Simulation summary

| crystal | symmetry | system | measured | functional | result |
|---|---|---|---|---|---|
| MnAl | Pm3̄m, cubic | - | MnAl (τ, P4/mmm): ordered moment = 1.94 μB (for Mn) | vdW-DF-cx | mean density of states in a window of roughly ±0.4 eV centred on EF 1.185 states/eV per atom; spin polarization near the Fermi level -54.36 %; maximum local spin moment 2.021 μ_B |
| Al2B4N5As | Cm | neutral Al vacancy (site 2 of 2), 24-atom cell, from the pure elements | - | DFT-PBEsol | defect formation enthalpy ΔHf 4.43 eV |